Calculated properties

We ran r2SCAN on Sc₅Pt₉Si₇ (space group #174) (wavelength: 633, thickness: 10) and found that its smallest principal plasma frequency ħω_p is 1.08 eV, its ratio of the second-largest to the largest principal plasma energy is 0.60, its optical reflectivity at a wavelength of 633 nm is 52 %, its plasmonic figure of merit −ε′/ε″ at 633 nm is 0.00, its lightness L* is 77 and its red–green coordinate a* is 0.00.